{"compound": "Ti₂CoPd₅", "space_group": "Pmmm", "method": "r²SCAN", "density [g/cm³]": 9.98, "energy above competing phases [meV/atom]": 49, "cohesive energy [eV/atom]": 4.86, "states at Fermi level [per eV per atom]": 0.40}
{"compound": "(001)-oriented AgCu₃O₄ surface", "space_group": "P2/m", "system": "slab: large", "method": "r²SCAN", "adsorption energy of F by r2SCAN [eV]": 0.87}
{"compound": "(001)-oriented Ru₈Al₃Ge₄Si₃ surface", "space_group": "P4mm", "system": "slab: large", "method": "RPBE", "adsorption energy of CO by RPBE [eV]": -0.20}
{"compound": "(010)-oriented CsDyMgSe₃ surface", "space_group": "Cmcm", "system": "alternate slab termination", "method": "r²SCAN+rVV10", "surface energy [J/m2]": 0.39}
{"compound": "Be₃ScN₃", "space_group": "P6₃/mmc", "method": "r²SCAN", "energy above competing phases [meV/atom]": 81}
{"compound": "(011)-oriented Sc₂Hf₂TaSi₃ surface", "space_group": "Cmcm", "method": "PBEsol", "work function [eV]": 3.80}
{"compound": "(101)-oriented Zn₄PS₂I surface", "space_group": "I4̄", "method": "r²SCAN", "surface energy [J/m2]": 0.54}
{"compound": "Zr₆CN", "space_group": "P3̄1c", "method": "r²SCAN", "bulk modulus [GPa]": 132}
{"compound": "Sn₄W₄O₁₇", "space_group": "P1", "method": "r²SCAN+U", "density [g/cm³]": 7.32, "energy above competing phases [meV/atom]": 81}
{"compound": "LiCdGaS₃", "space_group": "Pnnm", "method": "r²SCAN+rVV10", "density [g/cm³]": 3.73, "energy above competing phases [meV/atom]": 132, "cohesive energy [eV/atom]": 3.46}
{"compound": "(0001)-oriented Bi₃SCl₇ surface", "space_group": "P3m1", "method": "r²SCAN+D4", "surface energy [J/m2]": 0.07}
{"compound": "In3AlS6", "space_group": "I41/amd", "system": "Zn on In's site", "method": "r²SCAN, against HSE06's band edges", "defect's donor level, below the conduction-band bottom [eV]": 1.42}
{"compound": "sodium tungstate", "space_group": "C2/c", "method": "r²SCAN", "net magnetic moment [μB/atom]": 0.00}
{"compound": "HfSn2S6", "space_group": "P-31m", "system": "(0001) surface", "method": "r²SCAN+rVV10", "surface energy [J/m2]": 0.14}
{"compound": "Cs₂Ge₂SiO₇", "space_group": "P1", "method": "r²SCAN+rVV10", "density [g/cm³]": 4.18, "cohesive energy [eV/atom]": 5.07}
{"compound": "(021)-oriented CsGa₄O(OH)₃F₈ surface", "space_group": "Pm", "method": "r²SCAN", "surface energy [J/m2]": 0.64}